## ZrNi5As (P4/mmm), Sn_As center, 1 in 4
HSE06 results
ΔE_sub: 1.07 eV

## Sr2Bi2Cu2S4TeSe (Amm2)
PBEsol results
effective mass of electrons: 0.31 m₀

## Ti4WRu3 (P4/mmm), (110) facet, 4.3 Å film
HSE06 results
WF: 4.10 eV

## Sc3FeC4 (Immm), (010) facet, 8.6 Å film
r2SCAN results
specific surface energy: 2.44 J/m2

## Ru2Ir2CuAl3 (R-3m), (11-20) facet, 8.4 Å film
HSE06 results
calculated VBM–CBM gap: 0.00 eV

## CaPtZnAl2 (I4mm), Au_Zn center, 1 in 9
optPBE-vdW results
remark: doubtful: it includes the strain energy of another functional's geometry
ΔE_sub: -0.87 eV

## BeCd3S4 (I-42m), (100) surface, 11.2 Å film
r2SCAN+rVV10 results
specific surface energy: 1.29 J/m2

## MgHfPtPd (F-43m), neutral Pt_Mg center, 32-atom cell, from the pure elements
mBEEF results
remark: doubtful: it includes the strain energy of another functional's geometry
formation energy: 0.56 eV

## Ba3LaO4 (C2/m)
HSE06 results
DOS near E_F (about ±0.4 eV): 0.209 states/eV per atom

## Cu2Al2Se2TeS (P1)
PET-OMat-S (machine-learned potential) results
average volume per atom: 22.6 A^3/atom

## Ru2Co (P-6m2)
HSEsol results
calculated VBM–CBM gap: 0.00 eV

## PbSn5Se5S (Cm)
PBEsol results
average distance from Se to its 6 nearest neighbors: 2.982 Å
average distance from S to its 6 nearest neighbors: 2.912 Å

## Ba3Sr4O7 (Immm), Pb_Sr center (site 2 of 2), 1 in 8
PBEsol results
ΔE_sub: 3.29 eV

## BaCuGe3 (I4mm), (100) facet, 6.8 Å film
r2SCAN results
specific surface energy: 0.69 J/m2

## AlBN2 (Pc), (010) facet, 16.9 Å film
PBEsol results
ionisation energy: 5.04 eV

## Sc4SiTe3 (P2/c), neutral Sc_Te center (site 2 of 3), 32-atom cell
HSE06 results
DOS near E_F (about ±0.4 eV): 0.441 states/eV per atom

## Nb2CSe2, N substituting for C in a sheet, 1 in 9
HSE06 results
remark: doubtful: the cells may differ in a second way, such as a distortion that only some of them made, so their differences needn't come from the stated change
DOS near E_F (about ±0.4 eV): 0.156 states/eV per atom

## Na2BeGeAs2 (P3m1), neutral Ge_i center, 54-atom cell, from the pure elements
PBEsol results
formation energy: 2.15 eV

## La4PdPt3P2As2O4 (Fmm2)
r2SCAN results
average volume per atom: 18.4 A^3/atom

## Ti5MnRh6 (P2/m), neutral V_Rh center (12-fold site), 24-atom cell
PBEsol+DMFT results
largest long-lived d-shell local moment in the paramagnetic state: 3.773 Bohr magnetons
maximum instantaneous local moment of a d shell: 3.893 Bohr magnetons

## fluorite-type PtAl2 (Fm-3m), Mo substituting for Pt, 1 in 16
WC results
DOS near E_F (about ±0.4 eV): 0.399 states/eV per atom

## Ta2NbWRu2 (Cmmm), (100) surface, 8.9 Å film
HISS results
calculated VBM–CBM gap: 0.00 eV

## AlB2-type TaB2, (10-11) facet, 4.1 Å film
PET-OMat-S (machine-learned potential) results
specific surface energy: 1.97 J/m2

## Gd2ZrO5 (Cmcm), (001) facet, 16.3 Å film
HSEsol results
electron affinity (EA): 0.90 eV